Computed values

Task: estimate the LDA result for InGa2Se2 (space group R3m).
Answer: min. optical phonon freq. at Γ (imag. as negative) 75.34 cm⁻¹

Task: estimate the HSE06 result for tetragonal HfNbO4 (space group I-4m2, #119) (at 16 GPa).
Answer: theoretical electronic band gap 0.00 eV

Q: What does BEEF-vdW give for MgGaPd2 (space group Fm-3m)?
A: The density of electronic states g(E) within roughly 0.2 eV on either side of the Fermi level is 0.404 states/eV per atom and the average vF is 8.606 10⁵ m/s.

Q: What does PBEsol give for cubic MgZrPdAg (space group F-43m, #216)?
A: The C44 is 45.95 GPa, the Drude plasma energy ħω_p averaged over directions is 4.507 eV, the mean ρ0 × λ over crystal directions is 11.05 10⁻¹⁶ Ω m², the ν_VRH is 0.368, the aggregate compressional wave velocity VP is 4.610 km s⁻¹ and the aggregate shear-wave velocity VS is 2.105 km s⁻¹.

Task: estimate the PBEsol result for tetragonal InAlB2N4 (space group I-42m, #121).
Answer: C33 454.1 GPa, C44 156.9 GPa, ν_VRH 0.254, Vickers hardness (empirical model) 21.33 GPa, aggregate compressional wave velocity VP 9.185 km s⁻¹ and aggregate shear-wave velocity VS 5.272 km s⁻¹

Task: estimate the LDA result for As2SeSBr2 (space group Pm).
Answer: volume per atom 24.0 Å³ per atom

Q: What does PBEsol give for tetragonal Ti4NiCu3 (space group P4mm, #99)?
A: The theoretical electronic band gap is 0.00 eV.

Task: estimate the PBEsol result for Sc2SeTe (space group R3m).
Answer: electron-phonon resistivity at 300 K 59.7 micro-ohm cm

Task: estimate the B3PW91 result for tetragonal In2GaAsSb2 (space group P-4m2, #115) (remark: doubtful: the run may have ended in a false, metastable or unconverged electronic or spin state).
Answer: theoretical electronic band gap 0.31 eV

Q: What does PBEsol give for monoclinic RbCs4F5 (space group C2/m, #12)?
A: The volume per atom is 25.5 Å³ per atom.

Q: What does vdW-DF3-opt2 give for orthorhombic Ca4Au4Bi3As (space group Imm2, #44)?
A: The volume per atom is 25.2 Å³ per atom.

Task: estimate the r²SCAN result for wurtzite MgS (space group P63mc).
Answer: unit cell dimension a 4.022 Å, c lattice constant 6.446 Å, ρ_calc 2.073 g/cm3, average nearest-neighbor distance ⟨dNN⟩ 2.446 Å and mean S–neighbor distance (4 nearest neighbors) 2.448 Å
Measurements on MgS (Fm-3m) find a density of 2.68 g/cm³ (pycnometry).

Q: What does optPBE-vdW give for monoclinic Mo2InGaO6 (space group Pm, #6)?
A: The magnetization M is 0.38 Bohr magnetons per atom.

Task: estimate the optB88-vdW result for monoclinic BaSrPdPtH8 (space group Cm, #8).
Answer: volume per atom 13.4 Å³ per atom

Task: estimate the r²SCAN result for cubic Er2CuAu (space group Fm-3m, #225).
Answer: density of electronic states g(E) within roughly 0.2 eV on either side of the Fermi level 1.770 states/eV per atom, average vF 1.622 10⁵ m/s, spin polarisation of the electronic states near the Fermi level -70.82 % and largest single-site spin moment (m_max) 2.772 μ_B

Q: What does r²SCAN give for orthorhombic CsLi2F3 (space group Immm, #71)?
A: The ρ_calc is 4.199 g/cm3, the average nearest-neighbor distance ⟨dNN⟩ is 2.128 Å, the unit cell dimension a is 4.008 Å, the b lattice parameter is 4.010 Å, the c lattice constant is 10.03 Å and the average distance from the Li site to its 5 nearest neighbors is 2.055 Å.